Calculated properties

| Formula | Space group | Method | Density of states within about 0.4 eV of the Fermi level [states/eV per atom] |
|---|---|---|---|
| Au1 Cd2 Pd1 | Fmmm, No. 69 | TM | 0.345 |